{"formula": "HfRh4Ga3", "sg": "P4/mmm, No. 123", "xc": "r2SCAN+SOC", "near-Fermi-level density of states (DOS, window half-width ≈ 0.4 eV) [states/eV per atom]": 0.346}
{"formula": "ZrPdSb", "sg": "Pnma, No. 62", "case": "neutral palladium vacancy defect, 24-atom cell", "xc": "r²SCAN", "near-Fermi-level density of states (DOS, window half-width ≈ 0.4 eV) [states/eV per atom]": 0.478}
{"formula": "L12 CrPt3", "sg": "Pm-3m", "xc": "PBEsol", "near-Fermi-level density of states (DOS, window half-width ≈ 0.4 eV) [states/eV per atom]": 1.085, "spin polarisation near the Fermi level [%]": 58.55, "largest on-site spin moment [μ_B]": 2.693, "lab value": "ordered moment = 2.22 μB (for Cr, 300 K, ordered alloy)"}
{"formula": "Ba6PdN", "sg": "C2/m, No. 12", "xc": "r2SCAN+rVV10", "near-Fermi-level density of states (DOS, window half-width ≈ 0.4 eV) [states/eV per atom]": 0.956}